Computed values

| formula | space group | system | functional | bulk modulus [GPa] |
|---|---|---|---|---|
| MnCo₃ | P4/mmm | - | MACE-MPA-0 (machine-learned potential) | 170 |
| L12 Ni3Fe | Pm-3m | - | PBEsol | 223 |
| GaAlBAs₃ | Cm | in the GaAlBP₃ lattice | SevenNet-0 (machine-learned potential) | 123 |
| SnZn3S2Se2 | Cmm2 | - | MACE-MPA-0 (machine-learned potential) | 40 |
| SnTaPt2Se8 | P2/m | - | r2SCAN+rVV10 | 37 |
| TaW₇ | Immm | - | PBEsol | 309 |
| TiNbAs | P4/nmm | - | PET-OMat-S (machine-learned potential) | 144 |
| Au₃PSe₄ | Pmn2₁ | - | PBEsol | 49 |
| FePt₆Au | I4/mmm | - | MACE-MPA-0 (machine-learned potential) | 224 |
| CdHgZn₂Se₄ | Pm | - | SevenNet-l3i5+D3(BJ) (machine-learned potential) | 55 |
| Mg₂Cu | Fm-3m | - | LDA | 47 |
| Sc2GaAlN4 | P4mm | - | PBEsol | 218 |
| TaNbSSe₃ | P-3m1 | P = 8 GPa | rVV10 | 97 |
| Co₃Pd₂ | P4/mmm | in the Co₃Ni₂ lattice | r2SCAN | 416 |
| BaLa4Y4 | I4/mmm | - | SevenNet-0 (machine-learned potential) | 27 |
| Cd5Zn2Se2Te5 | R3m | - | SevenNet-0 (machine-learned potential) | 37 |
| CoPt₂Ni₆ | C2/m | - | EAM (force field) | 199 |
| MoReIrGe | F-43m | - | LDA | 292 |
| Cu₂InAlSe₄ | Ama2 | - | PET-OMat-S (machine-learned potential) | 56 |
| Cs₄RbAuO₂Te | P4/mmm | - | SevenNet-0 (machine-learned potential) | 16 |
| BaMnOsO₆ | P-31m | - | PET-OMat-S (machine-learned potential) | 60 |
| TaZnCd₂In₃ | C2/m | - | MACE-MPA-0 (machine-learned potential) | 78 |
| In₄AlN₅ | Cm | - | PET-OMat-S+D3(BJ) (machine-learned potential) | 137 |
| TaMnAu₆ | C2/m | - | PET-OMat-S (machine-learned potential) | 144 |